Calculated properties

perovskite SrTiO3 with 4 Ca for Sr and 4 Hf for Ti in 8 formula units, one quasi-random cell, stress-free
functional: PBEsol
remark: not checked against measurements; the perovskite cell's tilts and polarity may come from its cation order
energy relative to 0.5 perovskite SrTiO3 + 0.5 perovskite CaHfO3: 135.1 meV per formula unit